At the r2SCAN level, WP2 (Cmc21) shows a density of states N(E) averaged over approximately EF ± 0.2 eV of 0.166 states/eV per atom.

At the TASK level, TiN (P-62m) shows a density of states N(E) averaged over approximately EF ± 0.2 eV of 0.789 states/eV per atom.

At the r2SCAN level, Ga2BaSi2 (No. 164) shows a density of states N(E) averaged over approximately EF ± 0.2 eV of 0.181 states/eV per atom, a direction-averaged Drude plasma frequency of 2.469 eV, a basal-plane Drude plasma energy ħω_p of 2.696 eV, a c-axis Drude plasma frequency of 1.935 eV, a ρ0λ averaged over transport directions of 49.62 10⁻¹⁶ Ω m² and a ρλ perpendicular to the c-axis of 44.08 10⁻¹⁶ Ω m².

At the LDA level, CuTaGe (No. 194) shows a density of states N(E) averaged over approximately EF ± 0.2 eV of 0.662 states/eV per atom.